DFT results

Calculations on a sheet of As2S3 (on the lattice of As2Se3) with PBE0@PBE yield an E_vac − E_VBM of 6.41 eV.

Calculations on beta-Si3N4 (#176) (under an applied pressure of 5 GPa) with SevenNet-l3i5 (machine-learned potential) yield a lowest q = 0 optical phonon frequency ν_opt (minus sign if imaginary) of 158.0 cm-1.

Calculations on SrCaMg4Sb4 (strontium calcium magnesium antimonide) (#10) with PET-OMat-S (machine-learned potential) yield a ΔHf of -0.72 eV atom⁻¹.

Calculations on AgCuS (silver copper sulfide) (#129) ((100)-plane biaxial strain: +3.6%, cell clamped out of plane) with PET-MAD-S 1.6 (machine-learned potential) yield an energy difference ΔE with respect to the unstrained lattice of 22.65 meV per atom and a mean biaxial stress (tension positive) of 5.726 GPa.